AuAgMg2 (P4/mmm) | DFT-LDA (remark: doubtful: the cell and its end members may not have kept one structure) | mixing enthalpy with respect to Pm-3m MgAu and Pm-3m MgAg: -6.959 meV atom⁻¹